Calculated properties

[r2SCAN+rVV10] GaAlSb2 (I-42d): average linear thermal expansion coefficient at 100 K = 2.2 10⁻⁶/K, average linear thermal expansion coefficient at 200 K = 4.7 10⁻⁶/K, average linear thermal expansion coefficient at 300 K = 5.5 10⁻⁶/K, average linear thermal expansion coefficient at 400 K = 5.8 10⁻⁶/K, average linear thermal expansion coefficient at 500 K = 5.9 10⁻⁶/K, average linear thermal expansion coefficient at 700 K = 6.1 10⁻⁶/K